Simulation summary

Crystal; System; Theory; Remark; Quadrupole interaction constant C_Q of the ⁷¹Ga nucleus [MHz]
InGaZnO4 in the amorphous phase; "Ga atom (bonded to 5 O; 3.49 Å from the defect) at interstitial H (charge -1; as H on metal; nearest metals Zn at 1.7 Å, Zn at 1.8 Å, Ga at 3.0 Å, Ga at 3.0 Å and Zn at 3.2 Å)"; HSE06 on r2SCAN geometries; "such values missed their lab check; a learned potential made the glass; usually not the lowest form at this charge"; 13.1